In2AlP2As [P3m1, trigonal] | r2SCAN | lattice constant a: 4.115 Å | lattice constant c: 10.12 Å | density: 4.403 g/cm³ | mean distance to the nearest neighbour: 2.478 Å | shortest distance from P to its first shell of neighbours: 2.358 Å | longest distance from P to its first shell of neighbours: 2.564 Å